Calculated properties

crystal, symmetry, case, method, "ZT at optimal n-type doping (T = 300 K, calculated κ_L)"
Sc2TeS2, #71, "temperature: 300, bands: hse06, carriers: electrons, doping: 19", "derived from AMSET without the carriers' screening of phonons (r²SCAN's bands fitted to HSE06's, with spin-orbit coupling), and from the phonons' Boltzmann equation (r²SCAN+rVV10)", 0.02
Li3Zr4Ni4In3Pb, R3m, "temperature: 300, bands: hse06, carriers: electrons, doping: 19", "derived from AMSET without the carriers' screening of phonons (r²SCAN's bands fitted to HSE06's, with spin-orbit coupling), and from the phonons' Boltzmann equation (r²SCAN)", 0.19
sulvanite-type Cu3TaTe4, -, temperature: 300, "derived from AMSET without the carriers' screening of phonons (r²SCAN's bands fitted to HSE06's, with spin-orbit coupling), and from the phonons' Boltzmann equation (r²SCAN+rVV10)", 0.20
In4S3, Pnnm, temperature: 300, "derived from AMSET without the carriers' screening of phonons (r²SCAN's bands fitted to HSE06's, with spin-orbit coupling), and from the phonons' Boltzmann equation (r²SCAN)", 0.12
Li3Zr3TiNi4In3Pb, R3m, "temperature: 300, bands: hse06, carriers: electrons, doping: 19", "derived from AMSET without the carriers' screening of phonons (r²SCAN's bands fitted to HSE06's, with spin-orbit coupling), and from the phonons' Boltzmann equation (r²SCAN)", 0.19
InGaTe3Se2, #8, temperature: 300, "derived from AMSET without the carriers' screening of phonons (r²SCAN's bands fitted to HSE06's, with spin-orbit coupling), and from the phonons' Boltzmann equation (r²SCAN+rVV10)", 0.09
ordered Sn0.5Ge0.5Te, #11, -, "derived from AMSET without the carriers' screening of phonons (r²SCAN's bands fitted to HSE06's, with spin-orbit coupling), and from the phonons' Boltzmann equation (r²SCAN+rVV10)", 0.29
Ag2PdO2, #71, temperature: 300, "derived from AMSET without the carriers' screening of phonons (r²SCAN's bands fitted to HSE06's, with spin-orbit coupling), and from the phonons' Boltzmann equation (r²SCAN+rVV10)", 0.02